DFT results

Q: What does r2SCAN+rVV10 give for CsTlThCl6 in P-31c, #163?
A: The electron effective mass in the ab plane is 2.4 m_0 and the electron effective mass along [001] is 0.65 m_0.

Task: estimate the r2SCAN+U result for K6Fe2O5 in Cm, #8.
Answer: effective mass of electrons along the crystallographic b axis 0.62 m_0, effective electron mass m*e (∥ [101]) 0.66 m_0 and effective electron mass at 3° to the [10−1] direction 0.96 m_0

Task: estimate the DFT (r2SCAN) result for SrGe3S4 in Pm.
Answer: effective mass of electrons along the crystallographic b axis 0.20 m_0, electron mass 6° off the a-axis 0.26 m_0 and me* (6° from c*) 4.2 m_0

Q: What does r2SCAN+rVV10 give for dicesium neptunyl tetrachloride (Cs2NpO2Cl4) in I4/mmm, #139?
A: The electron effective mass in the ab plane is 4.8 m_0.

Task: estimate the DFT (r2SCAN) result for Lu2O2(O2) in C2/m, #12.
Answer: electron effective mass at 25° from the c axis 2.4 m_0, effective mass of electrons along the crystallographic b axis 4.6 m_0 and effective electron mass at 25° to the a* axis 5.1 m_0

Q: What does DFT (r2SCAN) give for Ca5PuN4 in C2/m, #12?
A: The effective mass of electrons along the crystallographic b axis is 2.1 m_0, the electron mass 2° off the a-axis is 3.4 m_0 and the me* (2° from c*) is 18 m_0.

Q: What does DFT (r2SCAN) give for Na5ClF4 in C2/m, #12?
A: The electron mass 2° off the a-axis is 0.51 m_0, the me* (2° from c*) is 0.55 m_0 and the effective mass of electrons along the crystallographic b axis is 0.58 m_0.

Q: What does r2SCAN+rVV10 give for C4H7NO5 in P212121?
A: The electron effective mass along [001] is 5.5 m_0, the effective mass of electrons along the crystallographic b axis is 5.8 m_0 and the electron effective mass along the a axis is 14 m_0.

Task: estimate the r2SCAN+U result for Na2Ba3Cr4F20 in P21/c, #14.
Answer: electron mass 4° off the a-axis 8.8 m_0

Task: estimate the DFT (r2SCAN) result for NaCd4P3 in R-3m, #166.
Answer: electron effective mass in the ab plane 0.063 m_0 and electron effective mass along [001] 0.21 m_0

Task: estimate the DFT (r2SCAN) result for cobalt antimony sulfide (CoSbS) in Pbca, #61.
Answer: electron effective mass along [001] 0.63 m_0, electron effective mass along the a axis 0.70 m_0 and effective mass of electrons along the crystallographic b axis 0.95 m_0

Task: estimate the DFT (r2SCAN) result for magnesium nitride (Mg3N2) in P63/mmc, #194.
Answer: electron effective mass in the ab plane 0.22 m_0 and electron effective mass along [001] 0.18 m_0